{"formula": "GaBAsP", "sg": "R3m", "case": "+1.5% uniaxial strain along [1-100]", "xc": "LDA", "remark": "without LO-TO splitting", "highest zone-center phonon frequency [cm-1]": 725}
{"formula": "Cd2TeS", "sg": "P4/mmm, tetragonal", "xc": "LDA", "lowest optical phonon at the zone centre (negative if imaginary) [cm⁻¹]": -52.47}